compound & system & theory & remark & result \\
\hline
a-InGaZnO$_4$ model prepared by cooling at 270 K/ps & Zn atom (bonded to 4 O; to 5 O without the defect; 3.00 Å from the defect) at interstitial H (charge -1; as H on metal; nearest metals Zn at 1.6 Å, In at 1.8 Å, Zn at 3.0 Å, Ga at 3.2 Å and In at 3.3 Å) & DFT-r2SCAN & such values missed their lab check; a learned potential made the glass; usually not the lowest form at this charge; includes a lasting rearrangement of the glass & ⁶⁷Zn quadrupole coupling C_Q (eQV_zz/h) 35.3 MHz; quadrupolar asymmetry 0.40 \\
OH-terminated amorphous SiO$_2$ (4.1 OH nm⁻²) & dimethylbis(methylcyclopentadienyl)hafnium adsorbed on a full inhibitor layer of acetic acid (bound by AcOH + OH* → C2H3O2* + H2O; 3.4 per nm²), less one molecule per cell,, 1.45 nm² cell & r2SCAN+rVV10 & not checked against measurements; one patch of a glass that a learned potential made; the slab has a lower form & molecular adsorption energy, E(surface + molecule) − E(surface) − E(molecule) -0.80 eV \\